[r2SCAN meta-GGA] YCuSc₄S₈ (space group #160): electronic permittivity = 7.07, ionic permittivity = 7.31, refractive index = 2.66, birefringence = 0.015, reflectance below the gap = 0.206, electronic polarisability = 48.9 Å³ per formula unit
[HSE06 hybrid DFT] schafarzikite-type MnSb₂O₄: electronic permittivity = 4.22, refractive index = 2.05, birefringence = 0.079, reflectance below the gap = 0.119, electronic polarisability = 14.2 Å³ per formula unit
[HSE06 hybrid DFT] Lu₃CuO₆ (space group #2): electronic permittivity = 4.72, refractive index = 2.17, birefringence = 0.408, reflectance below the gap = 0.137, electronic polarisability = 16.1 Å³ per formula unit
[HSE06 hybrid DFT] Cs₂KCo(CN)₆ (space group #14): electronic permittivity = 2.30, refractive index = 1.52, birefringence = 0.012, reflectance below the gap = 0.042, electronic polarisability = 24.8 Å³ per formula unit
[HSE06 hybrid DFT] AgAlGe₂O₆ (space group #15): electronic permittivity = 2.93, refractive index = 1.71, birefringence = 0.049, reflectance below the gap = 0.069, electronic polarisability = 12.9 Å³ per formula unit
[r²SCAN and r²SCAN+rVV10] copper(I) tetrathiomolybdate (Cu₂MoS₄) (space group #111): electronic permittivity = 6.38, ionic permittivity = 0.39, refractive index = 2.53, birefringence = 0.517, reflectance below the gap = 0.187, electronic polarisability = 22.8 Å³ per formula unit
[r²SCAN+rVV10 and PBEsol+U] Sr₂MnAs₂ (space group #72): electronic permittivity = 9.36, ionic permittivity = 7.01, refractive index = 3.06, birefringence = 0.224, reflectance below the gap = 0.257, electronic polarisability = 23.6 Å³ per formula unit
[r²SCAN+U+rVV10 and HSE06] CrOBr (space group Pmmn): electronic permittivity = 4.53, ionic permittivity = 2.56, refractive index = 2.13, birefringence = 0.305, reflectance below the gap = 0.130, electronic polarisability = 6.74 Å³ per formula unit
[HSE06 hybrid DFT] BaLa₂PtO₅ (space group #127): electronic permittivity = 4.82, refractive index = 2.20, birefringence = 0.059, reflectance below the gap = 0.140, electronic polarisability = 19.0 Å³ per formula unit
[r²SCAN and r²SCAN+rVV10] CdBeTe₂ (space group #122): electronic permittivity = 7.36, ionic permittivity = 2.55, refractive index = 2.71, birefringence = 0.088, reflectance below the gap = 0.213, electronic polarisability = 18.0 Å³ per formula unit
[HSE06 hybrid DFT] Ba₂CoWO₆ (space group #225): electronic permittivity = 4.49, refractive index = 2.12, birefringence = 0.000, reflectance below the gap = 0.129, electronic polarisability = 17.2 Å³ per formula unit
[HSE06 hybrid DFT] LiInF₄ (space group #60): electronic permittivity = 2.21, refractive index = 1.49, birefringence = 0.006, reflectance below the gap = 0.038, electronic polarisability = 4.75 Å³ per formula unit
[r2SCAN meta-GGA] CuZrNS (space group #166): electronic permittivity = 9.74, ionic permittivity = 11.6, refractive index = 3.12, birefringence = 0.169, reflectance below the gap = 0.265, electronic polarisability = 10.1 Å³ per formula unit
[HSE06 hybrid DFT] Cs5Nb2S4Cl9 (space group Immm): electronic permittivity = 3.16, refractive index = 1.78, birefringence = 0.088, reflectance below the gap = 0.078, electronic polarisability = 60.1 Å³ per formula unit
[HSE06 hybrid DFT] Ni(VO)₂(PO₄)₂ (space group #14): electronic permittivity = 3.63, refractive index = 1.91, birefringence = 0.196, reflectance below the gap = 0.097, electronic polarisability = 18.9 Å³ per formula unit
[HSE06 hybrid DFT] SrMo2O2(P2O7)2 (space group P21/c): electronic permittivity = 3.07, refractive index = 1.75, birefringence = 0.045, reflectance below the gap = 0.075, electronic polarisability = 28.6 Å³ per formula unit
[r²SCAN+U and HSE06] V₃O₅F (space group #31): electronic permittivity = 6.71, ionic permittivity = 16.3, refractive index = 2.59, birefringence = 0.159, reflectance below the gap = 0.196, electronic polarisability = 14.4 Å³ per formula unit
[r²SCAN+U and HSE06] ZrV₂O₆ (space group #8): electronic permittivity = 5.20, ionic permittivity = 25.6, refractive index = 2.28, birefringence = 0.143, reflectance below the gap = 0.152, electronic polarisability = 14.2 Å³ per formula unit
[HSE06 hybrid DFT] Rb2SiAs2 (space group Ibam): electronic permittivity = 5.37, refractive index = 2.32, birefringence = 0.513, reflectance below the gap = 0.158, electronic polarisability = 22.4 Å³ per formula unit
[HSE06 hybrid DFT] ScCrTeO6 (space group P-31c): electronic permittivity = 4.11, refractive index = 2.03, birefringence = 0.156, reflectance below the gap = 0.115, electronic polarisability = 12.2 Å³ per formula unit
[HSE06 hybrid DFT] zinc sulfide (ZnS) (space group #156): electronic permittivity = 5.13, refractive index = 2.27, birefringence = 0.005, reflectance below the gap = 0.150, electronic polarisability = 5.42 Å³ per formula unit; vs experiment: ZnS (cubic, F-43m): refractive index 2.36 (polycrystal, at 600 nm, CVD, hot isostatically pressed, multispectral grade); ZnS (wurtzite, P63mc): size of the birefringence 0.02; ZnS (zinc blende, F-43m): electronic permittivity 5.1
[r²SCAN and r²SCAN+rVV10] struvite-type RbMgPO₄·6H₂O (remark: has imaginary modes): electronic permittivity = 2.27, refractive index = 1.51, birefringence = 0.003, reflectance below the gap = 0.041, electronic polarisability = 16.4 Å³ per formula unit, highest polar longitudinal frequency = 3550 cm-1
[r2SCAN meta-GGA] CaPdSeO₆ (space group #149): electronic permittivity = 4.93, ionic permittivity = 5.46, refractive index = 2.22, birefringence = 0.584, reflectance below the gap = 0.144, electronic polarisability = 14.7 Å³ per formula unit
[r2SCAN meta-GGA] FeSi4As4 (space group P1): electronic permittivity = 16.1, ionic permittivity = 3.08, refractive index = 4.01, birefringence = 0.231, reflectance below the gap = 0.361, electronic polarisability = 32.2 Å³ per formula unit
[r²SCAN and HSE06] LaCu2O4 (space group C2/c): electronic permittivity = 5.81, ionic permittivity = 7.64, refractive index = 2.41, birefringence = 0.544, reflectance below the gap = 0.171, electronic polarisability = 12.4 Å³ per formula unit
[HSE06 hybrid DFT] La2MnTiO6 (space group P21/c): electronic permittivity = 4.81, refractive index = 2.19, birefringence = 0.029, reflectance below the gap = 0.140, electronic polarisability = 17.1 Å³ per formula unit
[r2SCAN meta-GGA] K₂Zr(NH₂)₆ (space group #167): electronic permittivity = 3.20, ionic permittivity = 18.5, refractive index = 1.79, birefringence = 0.043, reflectance below the gap = 0.080, electronic polarisability = 20.1 Å³ per formula unit
[HSE06 hybrid DFT] C₄H₈Cl₂NpO₃ (space group #15): electronic permittivity = 2.82, refractive index = 1.68, birefringence = 0.190, reflectance below the gap = 0.064, electronic polarisability = 19.2 Å³ per formula unit
[HSE06 hybrid DFT] cesium tetrabromogallate (CsGaBr₄) (space group #62): electronic permittivity = 2.88, refractive index = 1.70, birefringence = 0.007, reflectance below the gap = 0.067, electronic polarisability = 20.2 Å³ per formula unit
[r2SCAN meta-GGA] BaZn(CN₂)₂ (space group #61): electronic permittivity = 3.39, ionic permittivity = 4.82, refractive index = 1.84, birefringence = 0.165, reflectance below the gap = 0.088, electronic polarisability = 13.0 Å³ per formula unit
[HSE06 hybrid DFT] aluminum iodate (Al(IO₃)₃) (space group #173): electronic permittivity = 3.57, refractive index = 1.89, birefringence = 0.093, reflectance below the gap = 0.095, electronic polarisability = 20.4 Å³ per formula unit
[HSE06 hybrid DFT] Cs₂LiFe(CN)₆ (space group #225): electronic permittivity = 2.57, refractive index = 1.60, birefringence = 0.000, reflectance below the gap = 0.054, electronic polarisability = 24.0 Å³ per formula unit